Simulation summary

compound  symmetry  method  ΔH_f [eV per atom]  measured
MgZn3O4  P63mc  r2SCAN meta-GGA  -1.95  -
Ba4Mn5O18Rb2Te  R-3m, #166  r²SCAN+U  -2.22  -
AsCd2Se2Y  P-3m1, #164  r²SCANh  -1.13  -
EuF2  Fm-3m  HSE06 hybrid DFT  -3.97  formation enthalpy -1188 kJ/mol
Cs18O17Ti4  P-1, #2  r2SCAN meta-GGA  -2.12  -
GaS  C2/m, #12  rev-vdW-DF2  -0.65  GaS (P63/mmc): formation enthalpy -50 kcal/mol, or -1.08 eV/atom (298 K)
Mg4Se3S  Pm-3m  r²SCAN+rVV10  -1.51  -
Hg5K9Te5Tl  I-4, #82  r²SCAN+rVV10  -0.83  -